Computed values

## orthorhombic Al₂RhCo (Imm2, no. 44)
MACE-MPA-0 (machine-learned potential) results
heat of formation: -0.83 eV/atom

## CsCNTe (Pnma)
PBEsol results
electron effective mass m*: 0.90 m_0

## orthorhombic NbBiSr₂O₆ (Pmm2, no. 25)
r2SCAN+rVV10 results
remark: doubtful
electron effective mass m*: 1.78 m_0

## TiNbVN3 (C2/m)
PBEsol results
DOS near EF (about ±0.4 eV): 0.539 states/eV per atom